Computed values

1. Cd₃HgS₃Se (space group Pm): GLLB-SC electron band mass 0.11 m₀
2. Ga₂O₃ (gallia) (space group P3₁21): DFT-PBEsol lowest zone-center optical phonon frequency (negative if imaginary) 76.80 1/cm, average high-frequency dielectric constant 3.583, directionally averaged long-wavelength refractive index 1.893; vs measured: Ga2O3 (β, C2/m): electronic permittivity 3.53, refractive index 1.9 (approximate, near infrared)
3. orthorhombic strontium dihydride, (001)-plane biaxial strain: -3.6%: TPSS electron band mass 0.57 m₀
4. LiMn₂F₅ (lithium manganese fluoride) (space group Cmcm): PBE+U magnetic moment 0.00 Bohr magnetons per atom